Computed values

r²SCAN gives a (100)-oriented surface of AgSn₅ (Cmmm, #65) (t_film = 10.0 Å) (remark: doubtful) a density of states within about 0.2 eV of the Fermi level of 0.360 states/eV per atom.
WC gives YBiO₃ (R3c, #161) (remark: doubtful: it includes the strain energy of another functional's geometry) a formation energy of -2.42 eV/atom.
r2SCAN+rVV10 predicts that a neutral Au-on-Ni antisite (Au(Ni)) in RhNiAuIn (F4̄3m, #216) (simulation box of 32 atoms) has a density of states within about 0.4 eV of the Fermi level of 0.501 states/eV per atom.
MACE-MPA-0 (machine-learned potential) predicts that a neutral Ge vacancy (V(Ge)) (site 2 of 3) in Ge₃Sb₂Se₃Te₃ (P1, #1) (pure-element reservoirs, 33-atom supercell) (remark: doubtful: it includes the strain energy of another functional's geometry) has a formation energy of 0.82 eV.